Within r2SCAN+rVV10, SrLiSb (space group #62) is found to have a me* of 0.43 mₑ.

Within r2SCAN meta-GGA, Rb4P2S6·6H2O (space group #14) is found to have a me* of 1.50 mₑ.

Within r2SCAN+rVV10, ZrNa2Cs2Te4 (space group #21) is found to have a me* of 2.40 mₑ.

Within r2SCAN+rVV10, GeS (space group #63) is found to have a me* of 0.25 mₑ.

Within r2SCAN meta-GGA, CdLaKO3 (space group #11) is found to have a me* of 0.51 mₑ.

Within r2SCAN meta-GGA, Na2SO3 (space group #147) is found to have a me* of 1.50 mₑ.

K4Ac3NpS8 (space group R-3m) was studied in r2SCAN+rVV10, where its me* equals 0.61 mₑ.

Within r2SCAN meta-GGA, AlCd2AgO4 (space group #121) is found to have a me* of 0.24 mₑ.